{"compound": "near-interfacial V_O defect containing 2 added F atoms, a-HfO2 on a-InGaZn4O7", "system": "0.2 Å into the amorphous HfO2 from interface 1", "method": "HSE", "remark": "one site in one model", "total spin moment in charge state 0 [μ_B]": 0.00}
{"compound": "Ga vacancy near the interface of Al2O3 on GaN(0001)", "system": "3.4 Å into the GaN from interface 1, the Ga face, (0001), of GaN against Al2O3, at a site bonded to 4 N", "method": "HSE", "remark": "one site in one model; the defect moves or rebonds away from this site", "total spin moment in charge state +3 [μ_B]": 0.00, "shortest N–N internuclear distance across the vacancy with defect charge q = +3 [Å]": 1.35}
{"compound": "interstitial H near the interface of pseudomorphic Si0.75Ge0.25 on Si(001)", "system": "1.3 Å into the Si0.75Ge0.25 from interface 1, bonded to 2 Si at charge +1, bonded to 1 Si at charge -1", "method": "HSE", "remark": "one site in one model", "total spin moment in charge state 0 [μ_B]": 1, "closest-neighbor bond length of the H atom, to Si, charge state 0 [Å]": 1.579, "IAO charge on the hydrogen atom (q = 0) [e]": -0.10, "largest atomic Hirshfeld spin population, on Ge, charge state 0 [μ_B]": 0.18}
{"compound": "Ga vacancy plus added H near the amorphous Al2O3/amorphous InGa3Zn2O8 interface", "system": "2.2 Å into the amorphous InGa3Zn2O8 from interface 1", "method": "HSE", "remark": "one site in one model", "total spin moment in charge state +1 [μ_B]": 1, "closest-neighbor bond length of the H atom, to O, charge state +1 [Å]": 0.976, "IAO charge on the hydrogen atom (q = +1) [e]": 0.39, "largest atomic Hirshfeld spin population, on O, charge state +1 [μ_B]": 0.55}
{"compound": "Si dangling bond with three Si back-bonds in the near-interface region of Si(001) covered by HfSiO4", "system": "0.6 Å into the Si from interface 2, the lower (001) face of Si against HfSiO4", "method": "HSE", "remark": "one site in one model", "total spin moment in charge state -1 [μ_B]": 0.00, "d_min of the Si atom (bond to Si, q = -1) [Å]": 2.367, "IAO charge on the silicon atom (q = -1) [e]": -0.30}
{"compound": "Ga dangling bond (backed by three As) with added OH near the interface of Al2O3 on In0.5Ga0.5As(110)", "system": "0.8 Å into the In0.5Ga0.5As from interface 2, the lower (110) face of In0.5Ga0.5As against Al2O3", "method": "HSE", "remark": "one site in one model; the passivant also bonds to other atoms", "total spin moment in charge state 0 [μ_B]": 0.00}
{"compound": "substitutional Al on the Mo site in freestanding 2H-MoTe2 monolayer", "method": "HSE", "remark": "the spin is unsure; may be a broken-symmetry spin state; such sites, shapes and spins missed their lab check", "M_tot (spin only, q = -1) [μ_B]": 2}
{"compound": "Br adatom on free-standing monolayer 2H-WS2", "method": "HSE", "remark": "such sites, shapes and spins missed their lab check", "M_tot (spin only, q = +1) [μ_B]": 0.0, "minimum Br–S distance for defect charge +1 [Å]": 2.18, "elevation of the bromine atom above the sheet's outer plane of atoms with charge +1 [Å]": 2.08, "Bader charge of the Br atom in charge state +1 [e]": 0.05, "M_tot (spin only, q = 0) [μ_B]": 1, "minimum Br–S distance for defect charge 0 [Å]": 2.68}
{"compound": "trivalent germanium center (three Ge-Ge back bonds) plus added fluorine near the (001) Ge/SiO2 boundary", "system": "0.7 Å into the Ge from interface 1", "method": "HSE", "remark": "one site in one model", "total spin moment in charge state 0 [μ_B]": 0.00, "closest-neighbor bond length of the F atom, to Ge, charge state 0 [Å]": 1.744, "IAO charge on the fluorine atom (q = 0) [e]": -0.51}
{"compound": "Fe_Ga+H near the a-SiO2/a-InGaZnO4 interface (model 2)", "system": "4.1 Å into the amorphous InGaZnO4 from interface 1", "method": "HSE", "remark": "one site in one model", "total spin moment in charge state +1 [μ_B]": 5, "largest atomic Hirshfeld spin population, on Fe, charge state +1 [μ_B]": 4.18}
{"compound": "V_N near the interface of SiO2 and Si3N4, with SiO2 on top", "system": "3.1 Å into the amorphous Si3N4 from interface 1, at a site bonded to 3 Si", "method": "HSE", "remark": "one site in one model", "total spin moment in charge state 0 [μ_B]": 1, "shortest Si–Si internuclear distance across the vacancy with defect charge q = 0 [Å]": 2.81, "largest atomic Hirshfeld spin population, on Si, charge state 0 [μ_B]": 0.54}
{"compound": "an O vacancy with added H near the interface of amorphous Al2O3 on amorphous InGaZn4O7", "system": "0.1 Å into the amorphous Al2O3 from interface 1", "method": "HSE", "remark": "one site in one model; the passivant doesn't stay bonded at the defect", "total spin moment in charge state +3 [μ_B]": 0.00, "closest-neighbor bond length of the H atom, to O, charge state +3 [Å]": 1.004, "IAO charge on the hydrogen atom (q = +3) [e]": 0.36}
{"compound": "H atom adsorbed on the surface of a freestanding 1T-HfSe2 monolayer", "method": "HSE", "remark": "such sites, shapes and spins missed their lab check", "M_tot (spin only, q = +1) [μ_B]": 0.0, "minimum H–Se distance for defect charge +1 [Å]": 1.46, "elevation of the hydrogen atom above the sheet's outer plane of atoms with charge +1 [Å]": 1.33, "Bader charge of the H atom in charge state +1 [e]": 0.01, "M_tot (spin only, q = -1) [μ_B]": 0.0, "minimum H–Hf distance for defect charge -1 [Å]": 1.80}
{"compound": "Zr interstitial within a freestanding 1T-ZrS2 monolayer", "method": "HSE", "remark": "the same atoms are lower as another defect; such sites, shapes and spins missed their lab check", "M_tot (spin only, q = +2) [μ_B]": 0.0, "M_tot (spin only, q = +1) [μ_B]": 1, "M_tot (spin only, q = 0) [μ_B]": 0.0}
{"compound": "interstitial In inside the layer in free-standing monolayer InSe", "method": "HSE", "remark": "the same atoms are lower as another defect; such sites, shapes and spins missed their lab check", "M_tot (spin only, q = +2) [μ_B]": 1, "M_tot (spin only, q = +1) [μ_B]": 0.0, "M_tot (spin only, q = 0) [μ_B]": 1, "M_tot (spin only, q = -1) [μ_B]": 0.0}
{"compound": "near-interface oxygen vacancy in a-HfO2/a-In2O3", "system": "0.5 Å into the amorphous In2O3 from interface 2, at a site bonded to 1 Hf + 2 In", "method": "HSE", "remark": "one site in one model", "total spin moment in charge state +2 [μ_B]": 0.00, "shortest distance between neighboring atoms across the vacancy, Hf-In, charge state +2 [Å]": 4.43}
{"compound": "adatom of Au on free-standing monolayer MoS2 (2H) under 2% biaxial compression", "method": "HSE", "remark": "such sites, shapes and spins missed their lab check", "M_tot (spin only, q = +1) [μ_B]": 0.0, "minimum Au–S distance for defect charge +1 [Å]": 2.25, "elevation of the gold atom above the sheet's outer plane of atoms with charge +1 [Å]": 2.20, "Bader charge of the Au atom in charge state +1 [e]": 0.37, "M_tot (spin only, q = 0) [μ_B]": 1, "minimum Au–S distance for defect charge 0 [Å]": 2.39}
{"compound": "Si vacancy close to the Si(001)/SiO2 interface in model no. 3", "system": "8.8 Å into the Si from interface 2, at a site bonded to 4 Si", "method": "HSE", "remark": "one site in one model; the defect moves or rebonds away from this site", "total spin moment in charge state -1 [μ_B]": 1, "shortest Si–Si internuclear distance across the vacancy with defect charge q = -1 [Å]": 2.42, "largest atomic Hirshfeld spin population, on Si, charge state -1 [μ_B]": 0.45}
{"compound": "H interstitial near the Al2O3–Si(001) interface", "system": "1.5 Å into the amorphous Al2O3 from interface 2, the lower (001) face of Si against Al2O3, bonded to 1 O at charge +1, bonded to 1 Si at charge -1", "method": "HSE", "remark": "one site in one model", "total spin moment in charge state +1 [μ_B]": 0.00, "closest-neighbor bond length of the H atom, to O, charge state +1 [Å]": 0.991, "IAO charge on the hydrogen atom (q = +1) [e]": 0.41}
{"compound": "Ge vacancy close to the interface of a Si0.5Ge0.5 epilayer pseudomorphically strained to Si(001)", "system": "3.5 Å into the Si0.5Ge0.5 from interface 1, at a site bonded to 2 Ge + 2 Si", "method": "HSE", "remark": "one site in one model", "total spin moment in charge state -2 [μ_B]": 0.00, "shortest Si–Si internuclear distance across the vacancy with defect charge q = -2 [Å]": 2.63}
{"compound": "Cl substitutional at the Se site of freestanding single-layer GaSe", "method": "HSE", "remark": "such sites, shapes and spins missed their lab check", "M_tot (spin only, q = +1) [μ_B]": 0.0, "minimum Cl–Ga distance for defect charge +1 [Å]": 2.55, "Bader charge of the Cl atom in charge state +1 [e]": -0.65, "M_tot (spin only, q = 0) [μ_B]": 1, "minimum Cl–Ga distance for defect charge 0 [Å]": 2.40, "Bader charge of the Cl atom in charge state 0 [e]": -0.64}
{"compound": "Si dangling bond (backed by three N) with P in place of the Si near the interface of Si3N4 on the polar faces of GaN", "system": "1.0 Å into the amorphous Si3N4 from interface 2, the N face, (000-1), of GaN against Si3N4", "method": "HSE", "remark": "one site in one model", "total spin moment in charge state 0 [μ_B]": 0.00, "closest-neighbor bond length of the P atom, to N, charge state 0 [Å]": 1.743, "IAO charge on the phosphorus atom (q = 0) [e]": 0.99}
{"compound": "near-interfacial V_O defect containing 2 added H atoms, a-HfO2 on a-In3GaZn2O8", "system": "0.1 Å into the amorphous HfO2 from interface 1", "method": "HSE", "remark": "one site in one model; the passivant doesn't stay bonded at the defect", "total spin moment in charge state +2 [μ_B]": 0.00}
{"compound": "a C vacancy near the interface of SiO2 on 4H-SiC(11-20)", "system": "6.8 Å into the 4H-SiC from interface 2, at a site bonded to 4 Si", "method": "HSE", "remark": "one site in one model", "total spin moment in charge state 0 [μ_B]": 0.00, "shortest Si–Si internuclear distance across the vacancy with defect charge q = 0 [Å]": 2.71}